## O-vacancy–2H complex near the interface of a SiO$_2$ overlayer on the polar GaN faces, 1.4 Å into the amorphous SiO2 from interface 2, the N face, (000-1), of GaN against SiO2
HSE06 results
remark: one site in one model; includes a wider rearrangement of the stack; the passivant doesn't stay bonded at the defect; a nearby site is lower; a lower state of another sort isn't counted; not checked against measurements
binding energy (positive if bound) relative to 2 separate atoms of interstitial H 3.9 Å into the amorphous SiO2 (Fermi level at the VBM of GaN): -3.70 eV